Simulation summary

At the HISS level, Nb3Ru5Ni4 [Pmmm] (-2% biaxial strain in the (100) plane) shows a mean atomic volume of 13 Å³ per atom.

According to PBEsol, Ca2LaPt2PdGa3 [Amm2] has a density of states N(E) averaged over approximately EF ± 0.2 eV of 0.547 states/eV per atom.